{"compound": "vacant O site near the interface of orthorhombic-phase Hf0.5Zr0.5O2(100) on amorphous SiO2", "system": "interface 1, 0.7 Å deep in orthorhombic Hf0.5Zr0.5O2, 1 bonds to Hf and 1 to Zr", "method": "TASK", "remark": "one site in one model; a lower state of another sort isn't counted; the same calculation in HSE06 missed its lab check", "transition level above valence band of orthorhombic Hf0.5Zr0.5O2 (+2/+1) [eV]": 3.89}
{"compound": "vacant O site near the interface of orthorhombic-phase Hf0.5Zr0.5O2(100) on amorphous Al2O3", "system": "interface 1, 5.9 Å deep in orthorhombic Hf0.5Zr0.5O2, 1 bonds to Hf and 2 to Zr", "method": "TASK", "remark": "one site in one model; a metastable level in HSE06; the defect moves or rebonds away from this site; the same calculation in HSE06 missed its lab check", "transition level above valence band of orthorhombic Hf0.5Zr0.5O2 (+2/+1) [eV]": 4.67}